DFT results

The H-O pair (H<sub>i</sub>–O<sub>i</sub>) in α-quartz silicon(IV) oxide [P3<sub>2</sub>21] (total magnetization (μB): 0 for q = +1, 1 for q = 0, metastable minimum for q = 0) was studied in DD-r2SCAN (remark: a lower electronic state was found; one vibration describes it poorly; from an extrapolated curve; such barriers missed their lab check, and real ones can be far lower), where its classical thermal barrier for electron capture from the 1D configuration-coordinate model, starting charge state +1 equals 0.07 eV.

Within r2SCAN+rVV10, the band of the symmetric N-H stretch of weakly hydrogen-bonded NH2 bonded to Hf and Si (one mode per cell) at the reacting site after the step N-HfCl3* + NH3 → N-HfCl2(NH2)* + HCl (earlier: HfCl4 binds at N-H and loses Cl as HCl) on β-Si<sub>3</sub>N<sub>4</sub>(0001) with 6.0 NH<sub>2</sub>/nm² and 6.0 NH/nm² (slab model with a cell area of 1.5 nm²) (remark: such values missed their lab check in r2SCAN+rVV10; the product may have lower forms) is found to have an ω<sub>harm</sub> of 3485 cm-1 and an ω<sub>harm</sub> (D in place of H) of 2520 cm-1.

Within r2SCAN+rVV10, the reaction [C2H5O]* + Hf(OtBu)4 → OtBu* + [C2H5O]Hf(OtBu)3 (Hf(OtBu)4 = tetrakis(tert-butoxo)hafnium) at a full inhibitor layer of ethanol (bound by EtOH + OH* → C2H5O* + H2O; 5.9 per nm²) on a-HfO<sub>2</sub> (6.7 OH/nm²) (1.19 nm² periodic slab model) (remark: not checked against measurements; one patch of a glass that a learned potential made; the separated products may be too high) is found to have a ΔE, separated reactants → separated products of 0.60 eV.

a 4-layer stack of MoSe2 in AbA CaC AcA CbC stacking (sites lettered from the bottom, anions in capitals) was studied in rev-vdW-DF2 with spin-orbit coupling (remark: not checked against measurements), where its contribution of layer 1 from the bottom to the conduction band minimum equals 11 %, its contribution of layer 2 from the bottom to the conduction band minimum equals 39 %, its contribution of layer 3 from the bottom to the conduction band minimum equals 39 % and its contribution of layer 4 from the bottom to the conduction band minimum equals 11 %.

Within PBE0-D3(BJ), the gas-phase reaction BCl2(NHMe) → BHCl2 + HN=CH2 (remark: not checked against measurements) is found to have an enthalpy of activation, ΔH‡, at T = 298 K for one step of 271.0 kJ/mol and an activation entropy ΔS‡ at T = 298 K and p = 1 bar for a single step of -8 J/(mol K).

the aqueous Ge(OH)<sub>3</sub>-F + HCl reaction (Ge-F cleavage) (1 M pre-complexed etchant, +3 explicit H2O, associative route) was studied in DLPNO-CCSD(T)/CBS//B3LYP-D4 plus ωB97M-V/SMD solvation (remark: this method missed its lab check), where its Gibbs energy of activation at 25 °C taken as the largest increase from the reactants or any preceding minimum equals 35.6 kJ/mol and its log10(k<sub>Eyring</sub>/s⁻¹) per bond at 25 °C with 1 mol/L pre-associated etchant equals 6.6.

Within rev-vdW-DF2, Ag_6 on Si(111):CH<sub>3</sub>, one CH<sub>3</sub> per outermost Si atom (unreacted adsorbed state) (remark: the same calculation in r2SCAN+rVV10 missed its lab check; may include a change of the surface itself) is found to have an energy of the heaped or upright form less the flat-lying form of 0.16 eV.

An O atom (bonded to 2 Hf at 2.04 to 2.25 Å and 2 Ru at 2.17 to 2.21 Å; 1.7 Å into the amorphous HfO2 from the electrode's outer plane) in a stack of amorphous HfO2 between Ru(0001) electrodes was studied in PBEsol ΔSCF on r2SCAN geometries (remark: atoms' shifts narrowly missed their lab check; one small model of the interface; the stack has a lower, rebuilt form; the oxide's binding energies are probably too high), where its O 1s binding energy relative to the Fermi level, calibrated to one measured line equals 530.48 eV.

Within ωB97X-D3(BJ), the reactant complex of the gas-phase oxidative addition MoHCp(CO)2 + NH3 → MoH2(NH2)Cp(CO)2 (multiplicity = 1) is found to have an entropy change from the isolated reactants at 298 K and 1 bar of -144.7 J/(mol K) and a Hirshfeld charge of the first reactant fragment of -0.23 e.

the CrO<sub>2</sub>Cl⁻ + Cl dissociation channel of electron attachment to an isolated CrO<sub>2</sub>Cl<sub>2</sub> molecule was studied in CCSD(T)//ωB97X-D3(BJ) (remark: not checked against measurements; some of this molecule's thresholds have a large triples correction), where its thermochemical onset at 0 K equals -0.02 eV.

Within LC-ωPBE-D3(BJ)/SMD//B3LYP-D4, the aqueous cleavage of the Si-N bond of Si(NHSiH3)(NH2)2-NHSiH3 (a cluster model of silicon nitride) by OH⁻ (3 further explicit waters, etchant at 1 mol/L, associative path) (remark: this method missed its lab check) is found to have a relative Gibbs energy of the pre-reactive complex (25 °C, separated reactants as zero) of 31.8 kJ/mol, a relative Gibbs energy of TS1 (Si-O formation, 25 °C, separated reactants taken as zero) of 62.9 kJ/mol, a relative free energy ΔG of the adduct IM1 at 25 °C (separated reactants taken as zero) of 37.3 kJ/mol, a Gibbs energy ΔG of transition state 2 (transfer of hydrogen) relative to the infinitely separated reactants at 25 °C of 60.4 kJ/mol, a G(INT2, adduct) − G(separated reactants) at 25 °C of 56.7 kJ/mol and a Gibbs free energy change from the separated reactants to the product complex at 25 °C of -5.5 kJ/mol.

Within transition-state theory on rev-vdW-DF2//r2SCAN+rVV10, (cyclopentadienyl)tris(dimethylamido)hafnium adsorbed on a full inhibitor layer of butylamine (bound by BuNH2 → C4H10N* + ½ H2; 2.5 per nm²), less one molecule per cell, on clean (0001) facet of Ru (1.57 nm² periodic slab model) (remark: not checked against measurements; with estimated vibrations) is found to have an Arrhenius desorption activation energy of the intact molecule at 250 °C of 1.80 eV, a common logarithm of k<sub>des</sub> in s⁻¹ for the molecularly adsorbed species leaving intact at 150 °C of 2.3, a common logarithm of k<sub>des</sub> in s⁻¹ for the molecularly adsorbed species leaving intact at 250 °C of 6.5 and a common logarithm of k<sub>des</sub> in s⁻¹ for the molecularly adsorbed species leaving intact at 350 °C of 9.2.